Simulation summary

formula & symmetry & case & method & remark & result \\
\hline
Pt(111) covered with two pseudomorphic monolayers of Ag & - & - & r2SCAN+rVV10 & the slab's magnetism may be an artefact; the added element's arrangement is assumed & vacuum work function 4.68 eV \\
Rh(hfac)(CO)2 adsorbed on Rh(211) precovered with 5.6 NH per nm² & - & 1.78 nm² cell, hfac: hexafluoroacetylacetonate & r2SCAN+rVV10//rev-vdW-DF2 & the same calculation in rev-vdW-DF2 missed its lab check on clean surfaces; the slab's lower magnetic state isn't used & adsorption energy (negative values indicate binding) -3.34 eV \\
Ge4SeS3 & P-1, triclinic & point defect Mo_Ge, an ordered alloy, on the 2i site with 3 S neighbours at a mean 2.44 Å & r2SCAN+rVV10 with HSE06 band edges & - & highest stable defect charge state 1 e; minimum stable charge q_min -2 e \\
amorphous In-Ga-Zn-O (In:Ga:Zn = 5:1:6) & - & In atom (bonded to 6 O; 3.39 Å from the defect) at an O vacancy (charge 0; the missing O was bonded to 2 In and 2 Zn; nearest metals In at 1.6 Å, In at 1.9 Å, Zn at 2.3 Å, Zn at 2.7 Å and Zn at 2.9 Å) & LAK on r2SCAN geometries & such values missed their lab check, which had only other elements; a learned potential made the glass & ¹¹⁵In quadrupolar coupling constant C_Q -116 MHz \\
4H-SiC(0001) slab whose top Si atoms each carry one OH & - & ordered monolayer of the silanetriol C6H7F9O3Si (O-H* + R-Si(OH)3 → O-Si(OH)2R* + H2O, R = 1H,1H,2H,2H-perfluorohexyl), 3.05 molecules per nm², 1 per cell & optB88-vdW on rev-vdW-DF2 geometries & this kind of calculation missed its lab check; on the hexagonally stacked one of this polytype's two terraces; such changes were mostly too negative; the silanes aren't cross-linked; the uncoated slab has two close forms, which differ in work function & vacuum level shift ΔE_vac on coating, excluding band bending 0.33 eV \\
F-Si(100)(2×1) with one Si-F bond on each dimer atom & - & one impact of a neutral 25 eV F atom, incident along the normal, on a line that passes 1.31 Å from Si 2.5 Å below the top and 0.63 Å from Si 3.9 Å below the top, slab at 0 K, depths below the host's highest atom, negative above it & r2SCAN molecular dynamics & one trajectory, not a mean & shortest projectile–atom distance in the 0.6 fs snapshot 2.86 angstrom; shortest projectile–atom distance in the 4.5 fs snapshot 2.47 angstrom; shortest projectile–atom distance in the 8.4 fs snapshot 2.20 angstrom; shortest projectile–atom distance in the 12.4 fs snapshot 2.10 angstrom; shortest projectile–atom distance in the 16.3 fs snapshot 2.19 angstrom; shortest projectile–atom distance in the 20.1 fs snapshot 2.46 angstrom \\
α-quartz SiO2(0001) with a geminal silanol density of 9.7 nm⁻² & - & surface O atom (bonded to Si, and to Si of the adsorbate; accepting an H bond from O; 0.1 Å above the adsorbate-free surface's top heavy atom) beside the adsorbed product of the step O-H* + SiH3(NiPr2) → O-SiH3* + HNiPr2, coverage 0.70 per nm² & r2SCAN ΔSCF on r2SCAN+rVV10 geometries & its lab check passed, but had no case like this; the product may have lower forms & O 1s core ionization energy (relative to the vacuum level of the surface with no adsorbate, calibrated using one experimental peak) 538.15 eV; O 1s binding energy shift relative to the substrate peak 0.15 eV; O 1s core-level shift excluding final-state screening, relative to the same line of the substrate 0.10 eV; relaxation contribution to the O 1s chemical shift with respect to the substrate peak 0.05 eV \\
bare tetragonal SrTiO3(001), TiO2-ended & - & ordered monolayer of the phosphonic acid C8H19O3P (R-PO(OH)2 → RPO3H* + H*, R = octyl, H* on a surface anion), 4.95 molecules per nm², 3 per cell & r2SCAN+rVV10 on rev-vdW-DF2 geometries & not checked against measurements; a proton has passed between the heads, so the equation gives their average form & ΔE_rxn per molecule (vs uncoated surface + gas, negative if favourable) -3.33 eV \\